DFT results

Mn on the Ti sublattice at the (101) twin in C54 TiSi2, 2.49 solute atoms per nm², with a the shortest axis and c the longest
functional: DFT-r2SCAN
minimum Mn-Si internuclear distance: 2.49 Å
Mn solute Bader net charge: 0.25 e
change in grain boundary normal expansion with respect to the clean boundary: -0.12 Å